Computed values

Formula, Symmetry, Case, Method, Result
sphalerite (ZnS), -, -0.5% uniaxial strain along [111], PET-MAD-S 1.6 (machine-learned potential), strain energy 0.189 meV/atom; axial stress under uniaxial loading (tensile positive) -0.604 GPa
rhombohedral ZnGeN2, R-3m, +0.5% biaxial strain in the (0001) plane, MACE-MPA-0 (machine-learned potential), strain energy 0.703 meV/atom; mean in-plane stress (negative in compression) 2.222 GPa